DFT results

NiTeO4 in I41/a by r2SCAN => mean atomic volume 11.0 Å³/atom
Ho2O3 in C2/m by HSE06 (remark: 4f levels left out) => calculated electronic band gap 5.63 eV; vs experiment: Ho2O3 (Ia-3): band gap = 5.3 eV
MnNiP in P-62m by r2SCAN => maximum local moment m_max 3.24 μ_B, magnetisation μ0M 0.00 T, abs((N_↑ − N_↓)/(N_↑ + N_↓)) at EF 0.0 %, energy of the lowest non-ferromagnetic order relative to the ferromagnetic state -56 meV per magnetic atom
Ba2MnRu3As4 in P4/nmm by r2SCAN => calculated electronic band gap 0.00 eV
K3VSe4 in Cmc2_1 by PBE => ΔEf -1.05 eV atom⁻¹
LiV2O4 in P41 by r²SCAN+U => mass density 4.07 g cm⁻³, E_hull (compound itself excluded from the hull) 20 meV per atom
AuPS4 in C2/m by an optimally tuned hybrid (PBE-based) => SR exact-exchange weight from optimal tuning 31.6 %, quadratic spread of the Wannier function used to tune the functional 1.79 Å²
Nd2FeAlO6 in P21/c by r²SCAN+U (remark: 4f moments left out) => maximum local moment m_max 3.92 μ_B, energy of the lowest non-ferromagnetic order relative to the ferromagnetic state -180 meV per magnetic atom